DFT results

Task: estimate the GGA-PBEsol result for InGaO3 (#148) (+0.8% uniaxial strain along [0001]).
Answer: energy relative to the unstrained cell 0.284 meV/atom and uniaxial stress, positive in tension 1.732 GPa

Q: What does GGA-PBE give for a freestanding sheet of ordered W0.5Mo0.5S2 (+1.5% uniaxial strain along a shortest lattice vector, other dimensions held)?
A: The hole mass (harmonic mean over directions) is 2.496 m_e, the energy relative to the unstrained cell is 2.562 meV/atom and the uniaxial stress, positive in tension is 1.961 N/m.